Simulation summary

When Rh2CoSn in I4/mmm is calculated with r2SCAN, the optical absorption per unit volume of a small spherical particle in water between 400 and 700 nm is 12 μm²/μm³ and the optical absorption per unit volume of a small spherical particle in water between 700 and 1350 nm is 5.5 μm²/μm³. We ran r2SCAN on Ni6CuAl5 in Immm and found that its optical absorption per unit volume of a small spherical particle in water between 400 and 700 nm is 24 μm²/μm³ and its optical absorption per unit volume of a small spherical particle in water between 700 and 1350 nm is 7.8 μm²/μm³. When monoclinic PtPd₅Sc₄ in C2/m is calculated with r2SCAN, the optical absorption per unit volume of a small spherical particle in water between 400 and 700 nm is 20 μm²/μm³ and the optical absorption per unit volume of a small spherical particle in water between 700 and 1350 nm is 7.0 μm²/μm³. When Hf4BiAsP2 in P-6m2 is calculated with r2SCAN, the optical absorption per unit volume of a small spherical particle in water between 400 and 700 nm is 14 μm²/μm³ and the optical absorption per unit volume of a small spherical particle in water between 700 and 1350 nm is 5.2 μm²/μm³. When rhombohedral InCu₂RuY₄ in R-3m is calculated with r2SCAN, the optical absorption per unit volume of a small spherical particle in water between 400 and 700 nm is 17 μm²/μm³ and the optical absorption per unit volume of a small spherical particle in water between 700 and 1350 nm is 7.8 μm²/μm³. We ran r2SCAN on tetragonal Mo₂V₅Ta in I4/mmm and found that its optical absorption per unit volume of a small spherical particle in water between 400 and 700 nm is 11 μm²/μm³ and its optical absorption per unit volume of a small spherical particle in water between 700 and 1350 nm is 4.6 μm²/μm³. We ran r2SCAN on rhombohedral Ba₂Li₇ in R-3m and found that its optical absorption per unit volume of a small spherical particle in water between 400 and 700 nm is 85 μm²/μm³ and its optical absorption per unit volume of a small spherical particle in water between 700 and 1350 nm is 4.8 μm²/μm³. When Ba2SnBi4 in I4/mmm is calculated with r2SCAN+rVV10, the optical absorption per unit volume of a small spherical particle in water between 400 and 700 nm is 26 μm²/μm³ and the optical absorption per unit volume of a small spherical particle in water between 700 and 1350 nm is 3.5 μm²/μm³. When trigonal ThBi₂Ba₃O₉ in P-3m1 is calculated with r2SCAN, the optical absorption per unit volume of a small spherical particle in water between 400 and 700 nm is 6.3 μm²/μm³ and the optical absorption per unit volume of a small spherical particle in water between 700 and 1350 nm is 12 μm²/μm³. We ran r2SCAN on hexagonal TiHfSi in P-62m and found that its optical absorption per unit volume of a small spherical particle in water between 400 and 700 nm is 16 μm²/μm³ and its optical absorption per unit volume of a small spherical particle in water between 700 and 1350 nm is 3.8 μm²/μm³. When hexagonal Ti₄ZnN₂S in P-6m2 is calculated with r2SCAN, the optical absorption per unit volume of a small spherical particle in water between 400 and 700 nm is 17 μm²/μm³ and the optical absorption per unit volume of a small spherical particle in water between 700 and 1350 nm is 5.1 μm²/μm³. When rhombohedral MgY₃Ba₃Se₈ in R-3m is calculated with r2SCAN+rVV10, the optical absorption per unit volume of a small spherical particle in water between 400 and 700 nm is 1.3 μm²/μm³ and the optical absorption per unit volume of a small spherical particle in water between 700 and 1350 nm is 2.6 μm²/μm³.